Simulation summary

Within ωB97M-V//ωB97X-D3(BJ), the gas-phase dissociative ionization e⁻ + SiF3(NCO) → SiF3⁺ + NCO + 2 e⁻ (remark: not checked against measurements) is found to have a thermochemical threshold energy at 0 K of 14.52 eV.